Crystal  Space group  System  Theory  Remark  Result  experiment
monoclinic Ge₄S₂SeTe  Pm  Pm order with 67% unlike pairs  rev-vdW-DF2  -  volume 23.5 Å³ per atom  -
tetragonal GeHfSe₈SiZr  I4̄  -  MACE-MPA-0 (machine-learned potential)  without LO-TO splitting  highest zone-center phonon 262 cm⁻¹  -
orthorhombic CoNi₂W  Pmmm  -  rev-vdW-DF2  not the ground state  density of states within about 0.4 eV of the Fermi level 1.218 states/eV per atom; largest spin moment on one atom 0.468 μB  -
Li2TaNbO6  R-3  -3.6% uniaxial strain along [0001]  PBEsol  -  hole mass (harmonic mean over directions) 0.767 m_e; energy relative to the unstrained cell 9.426 meV/atom; uniaxial stress, positive in tension -7.524 GPa  -
trigonal Cd₆SSeTe₄  P3  +1.2% uniaxial strain along [1-100]  PBE  -  theoretical smallest direct gap 0.366 eV  -
O3-type sodium chromium disulfide  R3̄m  -  PBE  -  magnetic moment 0.75 μB per atom  -
orthorhombic MoTi  Cmmm  -  PET-OMat-S (machine-learned potential)  -  lowest optical phonon at the zone centre (negative if imaginary) 176.0 cm⁻¹  -
Ga5AlP6  Cm  -  PBE  -  electron effective mass 0.19 electron masses  -
trigonal NbSeTe  P3̄m1  -  PBE+D3(BJ)  -  energy relative to the P-6m2 order with 30% unlike pairs -2.784 meV/atom  -
tetragonal MgO₂Zn  P4̄m2  at 10 GPa  GW (G0W0 from PBEsol)  -  theoretical band gap 4.04 eV  Mg0.5Zn0.5O (alloy): band gap 4.5 eV (film)
rhombohedral CdMnSSe  R3m  -  PBEsol  not the ground state  formation energy -0.41 eV per atom  -
trigonal AsClCu₂  P3m1  +2% biaxial strain in the (0001) plane  PBEsol  -  volume 17.0 Å³ per atom  -
TaWMoC3  P3m1  -  PBE  -  formation energy -0.11 eV per atom  -
trigonal Al₄S₂SeTe  P3m1  +1.5% biaxial strain in the (0001) plane  PBE+D3(BJ)  -  volume 24.7 Å³ per atom  -
trigonal S₉SeSn₄Ta  P3m1  -  LDA  -  density of states within about 0.4 eV of the Fermi level 0.143 states/eV per atom  -
cubic gallium(III) arsenide  -  -3% uniaxial strain along [111]  PBE  -  lattice constant a 5.714 Å; density 5.154 g/cm³; mean distance to the nearest neighbour 2.448 Å; shortest distance from As to its first shell of neighbours 2.448 Å; longest distance from As to its first shell of neighbours 2.483 Å; mean transverse strain 0.609 %  unstrained GaAs (F-43m): a = 5.653 Å (300 K), density 5.32 g/cm³ (semi-insulating)